Simulation summary

- ZrTiO4 [Cm]: r²SCAN enthalpy of mixing ΔH_mix from the C2/m end members TiO2 and ZrO2 30.36 meV/atom